{"formula": "cubic Ba1 Ca1 O8 Y4", "sg": "F-43m, #216", "xc": "MACE-MPA-0 (machine-learned potential)", "Hill shear modulus [GPa]": 38.61, "modulus of elasticity (Hill average) [GPa]": 103.4, "C11 [GPa]": 142.6, "C12 [GPa]": 89.71, "C44 [GPa]": 49.79, "Poisson's ratio (Voigt–Reuss–Hill average)": 0.339}
{"formula": "orthorhombic indium antimonate (InSbO₄)", "sg": "Cmcm, #63", "xc": "r²SCAN", "Hill shear modulus [GPa]": 27.82, "modulus of elasticity (Hill average) [GPa]": 72.91, "Poisson's ratio (Voigt–Reuss–Hill average)": 0.310, "polycrystalline P-wave velocity [km/s]": 4.197, "polycrystalline transverse sound velocity [km/s]": 2.201}
{"formula": "tetragonal calcium hydride (CaH₂)", "sg": "P4/nmm, #129", "xc": "LDA", "Hill shear modulus [GPa]": 37.35, "modulus of elasticity (Hill average) [GPa]": 89.79, "Poisson's ratio (Voigt–Reuss–Hill average)": 0.202, "polycrystalline P-wave velocity [km/s]": 6.940, "polycrystalline transverse sound velocity [km/s]": 4.241, "Debye temperature from elastic constants [K]": 622.8}
{"formula": "tetragonal Cu4 Hf1 In4 Pd4 Ti2 Zr1", "sg": "I-42m, #121", "xc": "PET-OMat-S (machine-learned potential)", "Hill shear modulus [GPa]": 34.91, "modulus of elasticity (Hill average) [GPa]": 95.93, "C11 [GPa]": 144.5, "C12 [GPa]": 117.5, "C13 [GPa]": 117.7, "C33 [GPa]": 145.3}
{"formula": "tetragonal Cr3 Pd5 Pt2", "sg": "P4/mmm, #123", "xc": "PET-OMat-S (machine-learned potential)", "Hill shear modulus [GPa]": 81.11, "modulus of elasticity (Hill average) [GPa]": 208.1, "C11 [GPa]": 318.6, "C12 [GPa]": 60.38, "C13 [GPa]": 114.5, "C33 [GPa]": 222.9}
{"formula": "tetragonal Cd2 Mg3 Se6 Zn1", "sg": "P-4m2, #115", "xc": "PET-MAD-S 1.6 (machine-learned potential)", "Hill shear modulus [GPa]": 19.06, "modulus of elasticity (Hill average) [GPa]": 50.69, "C11 [GPa]": 80.62, "C12 [GPa]": 25.96, "C13 [GPa]": 42.04, "C33 [GPa]": 65.61}
{"formula": "MgIrCuZn", "sg": "Pmmm", "xc": "SevenNet-l3i5 (machine-learned potential)", "remark": "doubtful: it relaxed to a cell whose proportions differ from the given one's by over 8%", "Hill shear modulus [GPa]": 40.42, "modulus of elasticity (Hill average) [GPa]": 110.4, "Poisson's ratio (Voigt–Reuss–Hill average)": 0.366, "polycrystalline P-wave velocity [km/s]": 4.381, "polycrystalline transverse sound velocity [km/s]": 2.013, "Debye temperature from elastic constants [K]": 277.7}
{"formula": "rhombohedral CoLa₂MnO₆", "xc": "MACE-MPA-0 (machine-learned potential)", "Hill shear modulus [GPa]": 45.57, "modulus of elasticity (Hill average) [GPa]": 125.1, "C11 [GPa]": 245.2, "C12 [GPa]": 150.4, "C13 [GPa]": 107.1, "C33 [GPa]": 251.4}
{"formula": "triclinic C₂₀H₈Br₂Mn₂O₈S₂", "sg": "P-1, #2", "xc": "r2SCAN+rVV10", "Hill shear modulus [GPa]": 5.90, "modulus of elasticity (Hill average) [GPa]": 15.37, "Poisson's ratio (Voigt–Reuss–Hill average)": 0.303}
{"formula": "cubic As1 Fe1 Mn2", "sg": "F-43m, #216", "xc": "PET-OMat-S (machine-learned potential)", "Hill shear modulus [GPa]": 73.12, "modulus of elasticity (Hill average) [GPa]": 193.9, "C11 [GPa]": 256.2, "C12 [GPa]": 150.7, "C44 [GPa]": 91.01, "Poisson's ratio (Voigt–Reuss–Hill average)": 0.326}
{"formula": "tetragonal Ni2 Si2 U1", "sg": "P4/nmm, #129", "xc": "MACE-MPA-0 (machine-learned potential)", "remark": "not the ground state", "Hill shear modulus [GPa]": 61.84, "modulus of elasticity (Hill average) [GPa]": 161.7, "C11 [GPa]": 222.8, "C12 [GPa]": 79.92, "C13 [GPa]": 116.1, "C33 [GPa]": 186.9}
{"formula": "cubic H6 Rb3 Rh1", "sg": "Fm-3m, #225", "xc": "PET-OMat-S (machine-learned potential)", "Hill shear modulus [GPa]": 13.13, "modulus of elasticity (Hill average) [GPa]": 32.67, "C11 [GPa]": 44.43, "C12 [GPa]": 9.62, "C44 [GPa]": 10.87, "Poisson's ratio (Voigt–Reuss–Hill average)": 0.243}
{"formula": "rhombohedral Ca1 Ni1 Si2", "sg": "R-3m, #166", "xc": "HISS", "remark": "doubtful: differences from other cells or methods may come from unequal k-meshes, smearings or other settings", "Hill shear modulus [GPa]": 54.56, "modulus of elasticity (Hill average) [GPa]": 136.7}
{"formula": "tetragonal Ga1 Ge1 K1 O4", "sg": "I-4, #82", "xc": "PBEsol", "Hill shear modulus [GPa]": 22.39, "modulus of elasticity (Hill average) [GPa]": 57.74, "C11 [GPa]": 104.3, "C12 [GPa]": 26.29, "C13 [GPa]": 32.31}
{"formula": "monoclinic Lu2 Se7 Si2", "sg": "C2/m, #12", "xc": "SevenNet-0 (machine-learned potential)", "Hill shear modulus [GPa]": 18.84, "modulus of elasticity (Hill average) [GPa]": 49.48, "Poisson's ratio (Voigt–Reuss–Hill average)": 0.313, "polycrystalline P-wave velocity [km/s]": 3.701, "polycrystalline transverse sound velocity [km/s]": 1.931, "Debye temperature from elastic constants [K]": 210.2}
{"formula": "Au4Cu4Ge", "sg": "I4/mmm", "xc": "MACE-MPA-0 (machine-learned potential)", "Hill shear modulus [GPa]": 18.81, "modulus of elasticity (Hill average) [GPa]": 53.58, "C11 [GPa]": 140.8, "C12 [GPa]": 100.8, "C13 [GPa]": 111.5, "C33 [GPa]": 131.2}
{"formula": "rhombohedral strontium iodide (SrI₂)", "sg": "R-3m, #166", "xc": "PET-OMat-S+D3(BJ) (machine-learned potential)", "Hill shear modulus [GPa]": 6.00, "modulus of elasticity (Hill average) [GPa]": 15.34, "C11 [GPa]": 23.92, "C12 [GPa]": 8.21, "C13 [GPa]": 7.97, "C33 [GPa]": 12.73}
{"formula": "orthorhombic Nb3 Pd4 Si4", "sg": "Immm, #71", "xc": "MACE-MPA-0 (machine-learned potential)", "Hill shear modulus [GPa]": 66.39, "modulus of elasticity (Hill average) [GPa]": 177.4, "Poisson's ratio (Voigt–Reuss–Hill average)": 0.336, "polycrystalline P-wave velocity [km/s]": 5.728, "polycrystalline transverse sound velocity [km/s]": 2.847, "Debye temperature from elastic constants [K]": 385.2}
{"formula": "monoclinic Al3 As1 Ga2 Sb4", "sg": "Cm, #8", "xc": "PET-OMat-S (machine-learned potential)", "Hill shear modulus [GPa]": 29.82, "modulus of elasticity (Hill average) [GPa]": 74.32, "Poisson's ratio (Voigt–Reuss–Hill average)": 0.246, "empirical-model Hv [GPa]": 4.502, "polycrystalline P-wave velocity [km/s]": 4.432, "polycrystalline transverse sound velocity [km/s]": 2.571}
{"formula": "AuCu3-type UIn₃", "xc": "SevenNet-0 (machine-learned potential)", "Hill shear modulus [GPa]": 20.68, "modulus of elasticity (Hill average) [GPa]": 56.31, "Poisson's ratio (Voigt–Reuss–Hill average)": 0.362, "polycrystalline P-wave velocity [km/s]": 3.147, "polycrystalline transverse sound velocity [km/s]": 1.465, "Debye temperature from elastic constants [K]": 167.8, "experiment": "Debye temperature 174 K (AuCu3 type, powder, 0 K, calorimetric, approximate, not corrected for antiferromagnetic contribution, low-temperature specific heat)"}
{"formula": "trigonal La2 S9 Sc1 Y3", "sg": "P3m1, #156", "xc": "SevenNet-0+D3(BJ) (machine-learned potential)", "Hill shear modulus [GPa]": 14.44, "modulus of elasticity (Hill average) [GPa]": 40.52, "C11 [GPa]": 97.88, "C12 [GPa]": 77.08, "C13 [GPa]": 61.29, "C33 [GPa]": 66.18}
{"formula": "tetragonal Ca1 Pt2 Sn1 Zn1", "sg": "P4/nmm, #129", "xc": "PET-OMat-S (machine-learned potential)", "Hill shear modulus [GPa]": 17.00, "modulus of elasticity (Hill average) [GPa]": 47.92, "C11 [GPa]": 98.99, "C12 [GPa]": 71.70, "C13 [GPa]": 92.62, "C33 [GPa]": 128.3}
{"formula": "Y3ZrO", "sg": "Pm-3m", "xc": "SevenNet-l3i5 (machine-learned potential)", "Hill shear modulus [GPa]": 27.73, "modulus of elasticity (Hill average) [GPa]": 75.25, "C11 [GPa]": 117.5, "C12 [GPa]": 72.69, "C44 [GPa]": 31.97, "Poisson's ratio (Voigt–Reuss–Hill average)": 0.357}
{"formula": "cubic Hf1 O1 Ti3", "sg": "Pm-3m, #221", "xc": "SevenNet-0 (machine-learned potential)", "Hill shear modulus [GPa]": 18.92, "modulus of elasticity (Hill average) [GPa]": 54.74, "C11 [GPa]": 179.1, "C12 [GPa]": 168.1, "C44 [GPa]": 40.38, "Poisson's ratio (Voigt–Reuss–Hill average)": 0.447}
{"formula": "monoclinic C4 Hf1 W2 Zr1", "sg": "C2/m, #12", "xc": "SevenNet-0 (machine-learned potential)", "Hill shear modulus [GPa]": 86.58, "modulus of elasticity (Hill average) [GPa]": 237.7, "Poisson's ratio (Voigt–Reuss–Hill average)": 0.372, "polycrystalline P-wave velocity [km/s]": 5.873, "polycrystalline transverse sound velocity [km/s]": 2.647, "Debye temperature from elastic constants [K]": 393.6}
{"formula": "tetragonal Fe2 Ga1 In1 Rh4", "sg": "P4/mmm, #123", "xc": "SevenNet-l3i5 (machine-learned potential)", "Hill shear modulus [GPa]": 44.22, "modulus of elasticity (Hill average) [GPa]": 122.4, "C11 [GPa]": 238.0, "C12 [GPa]": 117.8, "C13 [GPa]": 163.9, "C33 [GPa]": 210.4}
{"formula": "rhombohedral Mg1 Mn6 Se5 Te2", "sg": "R3m, #160", "xc": "PET-OMat-S (machine-learned potential)", "Hill shear modulus [GPa]": 13.03, "modulus of elasticity (Hill average) [GPa]": 35.45, "C11 [GPa]": 62.21, "C12 [GPa]": 31.29, "C13 [GPa]": 31.20, "C33 [GPa]": 69.20}
{"formula": "orthorhombic O1 Se2 Si1 Sr1", "sg": "P2₁2₁2₁, #19", "xc": "SevenNet-0 (machine-learned potential)", "Hill shear modulus [GPa]": 14.70, "modulus of elasticity (Hill average) [GPa]": 37.11, "Poisson's ratio (Voigt–Reuss–Hill average)": 0.262, "polycrystalline P-wave velocity [km/s]": 3.409, "polycrystalline transverse sound velocity [km/s]": 1.935, "Debye temperature from elastic constants [K]": 220.6}
{"formula": "trigonal Br6 Ga1 In1 Mn1", "sg": "P312, #149", "xc": "LDA", "Hill shear modulus [GPa]": 8.89, "modulus of elasticity (Hill average) [GPa]": 23.76, "C11 [GPa]": 48.78, "C12 [GPa]": 25.60, "C13 [GPa]": 18.47, "C33 [GPa]": 21.75}
{"formula": "orthorhombic Ag3 Co1 Cu4", "sg": "Pmm2, #25", "xc": "PET-OMat-S (machine-learned potential)", "Hill shear modulus [GPa]": 30.60, "modulus of elasticity (Hill average) [GPa]": 84.32, "Poisson's ratio (Voigt–Reuss–Hill average)": 0.378, "polycrystalline P-wave velocity [km/s]": 4.067, "polycrystalline transverse sound velocity [km/s]": 1.801, "Debye temperature from elastic constants [K]": 251.0}
{"formula": "Y2NiGe3", "sg": "P6/mmm", "xc": "PET-OMat-S (machine-learned potential)", "Hill shear modulus [GPa]": 59.70, "modulus of elasticity (Hill average) [GPa]": 146.7, "C11 [GPa]": 195.9, "C12 [GPa]": 75.93, "C13 [GPa]": 40.27, "C33 [GPa]": 131.8}
{"formula": "Mg3TiRh4", "sg": "P4/mmm", "xc": "PET-OMAD-S (machine-learned potential)", "Hill shear modulus [GPa]": 70.95, "modulus of elasticity (Hill average) [GPa]": 182.3, "C11 [GPa]": 248.0, "C12 [GPa]": 88.03, "C13 [GPa]": 98.80, "C33 [GPa]": 207.0}